First-principles data

formula & system & theory & minimum N-Mo distance between adsorbate N and surface Mo [angstrom] \\
\hline
EtNH2 adsorbed on bare Mo(110) & adsorbed as the whole molecule, 0.89 per square nanometre & rev-vdW-DF2 & 2.29 \\